Computed values

orthorhombic PbGa$_4$O$_7$ (space group Pmn2$_1$) / r²SCAN / volume expansion upon Li insertion: 8.1 % / mean lithium intercalation potential: 1.46 V / average binding energy E$_b$ of Li inserted into the lattice voids: 1.46 eV / ΔE vs. competing phases (Li-filled host): 135 meV atom⁻¹
Ti8Mo2Os (space group C2/m) / r²SCAN / magnetic moment per atom: 0.00 μB per atom